## HgPb<sub>4</sub>S<sub>5</sub> in R-3m, rhombohedral
r2SCANh results
calculated energy gap: 1.20 eV

## PbGe14Si in P3m1
OFR2 results
N(E) within ~0.4 eV of E<sub>F</sub>: 0.101 states/eV per atom